Within PBE+D3(BJ), chalcopyrite magnesium silicon nitride (110) (9.8-Å-thick slab) is found to have a calculated band gap of 2.66 eV. When bulk MgSiN2 (Pna21) is measured, the band gap is 5.6 eV (X-ray emission and absorption). IrNi3Ge2Si2 (space group Pm) was studied in MACE-MPA-0 (machine-learned potential), where its energy of formation equals -0.43 eV/atom. Within PET-OMat-S+D3(BJ) (machine-learned potential), Cd6MgHg5S6Te6 (space group P31m) is found to have a shear modulus (Hill average) of 12.51 GPa, a Young's modulus (Hill average) of 34.39 GPa, a highest zone-centre vibration of the computed cell of 289.7 cm⁻¹, an energy of mixing from CdHgSTe and CdMgSTe in the P3m1 structure of 15.39 meV/atom, a Poisson's ratio (Hill average) of 0.374 and a longitudinal speed of sound in a polycrystal of 3.177 km/s. Ni3Sn2Sb2 (001) (space group C2/m) (10.2-Å-thick slab) was studied in DFT-PBEsol, where its mean distance to the nearest neighbour equals 2.543 Å, its distance between the film's outermost nuclei equals 8.325 Å and its shortest distance between two atoms equals 2.449 Å. Within WC, Ta3CN2 (space group Amm2) (remark: doubtful: it includes the strain energy of another functional's geometry) is found to have an energy of formation of -1.17 eV/atom. The (11-20) surface of Y2GaInN4 (space group R-3m) (5.0 Å film) was studied in HSEsol, where its calculated smallest direct gap equals 0.764 eV. A sheet of MnFeP2S6 (space group C2) (layer count 1) was studied in r²SCAN+rVV10, where its density of states within about 0.2 eV of the Fermi level equals 0.414 states/eV per atom, its spin polarisation near the Fermi level equals -89.16 % and its largest spin moment on one atom equals 4.335 μB. Ba2HfZrS3O3 (space group Cmmm) was studied in DFT-PBE, where its density equals 5.603 g/cm³, its mean distance to the nearest neighbour equals 2.450 Å, its mean distance from O to its 2 nearest neighbours equals 2.179 Å and its mean distance from S to its 2 nearest neighbours equals 2.512 Å. Within DFT-PBEsol, zinc replacing silicon (next to 2 Co, 3 Ni, 1 Pt and 2 Si) in CoPtNi2Si4 (space group P2_1/m) (12.5% Zn substitution) is found to have a density of states within about 0.4 eV of the Fermi level of 0.325 states/eV per atom. Within PET-OMat-S (machine-learned potential), Nb2VCN2 (space group I4/mmm) is found to have a lowest optical phonon at the zone centre (negative if imaginary) of 59.77 cm⁻¹. Within WC, Hg substituting for Ga (next to 4 Ga and 8 Ta) in Ta2Ga3 (space group P4/m) (1 in 18) is found to have a density of states within about 0.4 eV of the Fermi level of 0.445 states/eV per atom. Within HSE06@PBE, the (110) surface of thortveitite-type In2Ge2O7 (space group C2/m) (16.0 Å film) is found to have an electron affinity of 5.60 eV.